Computed values

Calculations on gaseous BEt3 (name: triethylborane) with ωB97X-D3(BJ) yield a Hirshfeld charge of the boron atom of 0.19 e and a Hirshfeld charge per ethyl ligand of -0.06 e.

With ωB97X-D3(BJ), we obtain for gaseous BBr3(py)⁺ (doublet, cation of: tribromo(pyridine)boron) a Hirshfeld charge of the boron atom of 0.09 e, a lowest Hirshfeld partial charge on any Br atom of -0.01 e, a most positive stockholder (Hirshfeld) charge of any Br atom of 0.17 e, a Hirshfeld charge on the pyridine ligand of 0.58 e, a Hirshfeld spin population ρ_spin(B) of 0.02 and a minimum Hirshfeld spin population on any Br atom of 0.00.

With ωB97X-D3(BJ), we obtain for gaseous BClI2⁺ (doublet, rearranged, cation of: chlorodiiodoborane) a Hirshfeld charge of the boron atom of 0.12 e, a Hirshfeld charge of the chlorine atom of 0.11 e, a per-atom I Hirshfeld charge of 0.38 e, a Hirshfeld spin population ρ_spin(B) of 0.02, a Hirshfeld spin population ρ_spin(Cl) of -0.01 and a per-atom I Hirshfeld spin population of 0.49.

With ωB97X-D3(BJ), we obtain for gaseous BMe3(OH2)⁻ (doublet, in loosely held pieces, anion of: aquatrimethylboron) (remark: the ion is at best metastable) a Hirshfeld charge of the boron atom of 0.02 e and a Hirshfeld spin population ρ_spin(B) of 0.03.

Calculations on gaseous B(CF3)2 (name: bis(trifluoromethyl)boron) with ωB97X-D3(BJ) yield a Hirshfeld charge of the boron atom of 0.17 e, a Hirshfeld charge on each trifluoromethyl ligand of -0.08 e, a Hirshfeld spin population ρ_spin(B) of 0.78 and a Hirshfeld spin population on each trifluoromethyl ligand of 0.11.

Calculations on gaseous BMe2(SiCl3)⁻ (doublet, anion of: dimethyl(trichlorosilyl)borane) with ωB97X-D3(BJ) yield a Hirshfeld charge of the boron atom of -0.12 e, a q_Hirshfeld per Me ligand of -0.19 e, a Hirshfeld charge on the trichlorosilyl ligand of -0.51 e, a Hirshfeld spin population ρ_spin(B) of 0.45, a Hirshfeld Nα − Nβ for each methyl ligand of 0.09 and a Hirshfeld spin population on the trichlorosilyl ligand of 0.36.

With ωB97X-D3(BJ), we obtain for gaseous BH2(NEt2) (name: (diethylamino)borane) a Hirshfeld charge of the boron atom of 0.10 e, a Hirshfeld charge q per single-atom H ligand on the central B of -0.07 e and a q_Hirshfeld(NEt2) of 0.05 e.

Calculations on gaseous BHF2 (name: difluoroborane) with ωB97X-D3(BJ) yield a Hirshfeld charge of the boron atom of 0.34 e, a Hirshfeld charge of the hydrogen atom of -0.04 e and a per-atom F Hirshfeld charge of -0.15 e.